Computed values

* clean Ru(0001) surface, reaction [C6H15O3Si]* + Hf(OtBu)4 → OtBu* + [C6H15O3Si]Hf(OtBu)3* (Hf(OtBu)4 = tetrakis(tert-butoxo)hafnium) at a full inhibitor layer of trimethoxy(propyl)silane (bound by Si(nPr)(OMe)3 → SiC6H15O3* + ½ H2; 1.9 per nm²), less one molecule per cell,, 1.57 nm² cell, gas at 10 Pa: transition-state theory on rev-vdW-DF2//r2SCAN+rVV10 (remark: not checked against measurements; an unconfirmed saddle; with estimated vibrations) lg(k/s⁻¹) for the reaction starting from the adsorbed state, 250 °C -9.2
* CHCHCHCHCH* + O* → CHCHCHCHC* + OH* step on the (111) surface of Rh: r2SCAN+rVV10//rev-vdW-DF2 (remark: the same calculation in rev-vdW-DF2 missed its lab check; the slab's lower magnetic state isn't used) transition-state energy relative to the separately adsorbed reactants 1.36 eV
* the gas-phase protolysis Ir(MeCp)(cod) + CH3OH → Ir(CH3O)(cod) + MeCpH, MeCpH: 1-methylcyclopentadiene, cod: 1,5-cyclooctadiene: ωB97M-V//ωB97X-D3(BJ) (remark: this method missed its lab check on activation energies; the saddle lies below the separated products; part of the path wasn't followed, so the barrier may be higher) ΔH‡ (298 K, singlet path, vs. separated reactants) 113.1 kJ/mol
* an extra Sn atom in amorphous Ta4N5, relaxed from the largest voids, mean over sites: r²SCAN (remark: a learned potential made the glass) net Bader charge on Sn in the relaxed resting position 0.17 e, volume of the Bader basin of Sn at its resting site 20.3 Å^3, local magnetic moment of Sn in the relaxed position 0.0 μ_B, minimum interatomic distance to Sn at its resting site 2.41 Å
* monoclinic indium gallium zinc oxide (InGaZnO4) (P2/m), Sn–vacancy complex (Sn(In)–Va(In)), Ga and Zn ordered in rows, charge -1, spin 1/2, on the In site with 6 O at a mean 2.19 Å and the In site with 6 O at a mean 2.19 Å, about C1 symmetry, nucleus: In with 6 O at 2.13 to 2.22 Å, 5.06 Å from the atom with the most spin: HSE (remark: the isotropic part lacks core polarization) isotropic hyperfine coupling constant a_iso for ¹¹⁵In -6.10 MHz, anisotropic ¹¹⁵In hyperfine interaction constant b (A∥ = a + 2b) 0.25 MHz
* pristine wurtzite ZnO(10-10), reaction Zn(tfac)* + Htfac(g) → Zn(tfac)2* + H* (on O) (tfac = trifluoroacetylacetonate) at a top Zn atom (originally bonded to 3 O), 1.34 nm² cell: rev-vdW-DF2//r2SCAN+rVV10 (remark: not checked against measurements; a state may be metastable; crowded by its periodic images) ligand uptake energy (negative = exothermic) -1.35 eV
* gas-phase dissociative ionization e⁻ + EtCp → C5H4 (SMILES [C]1C=CC=C1) + C2H5⁺ + 2 e⁻, parent molecule: ethylcyclopentadienyl radical: ωB97M-V//ωB97X-D3(BJ) (remark: not checked against measurements) thermochemical onset at 0 K 12.45 eV
* α-cristobalite SiO2(101) slab terminated with OCH3 at 4.9 groups/nm², aniline adsorbed, 1.63 nm² cell, gas at 10 Pa: transition-state theory on HSE06-D3(BJ)//r2SCAN+rVV10 (remark: not checked against measurements) log10 of the equilibrium fractional coverage by the intact molecule at 250 °C, ignoring reactions -7.3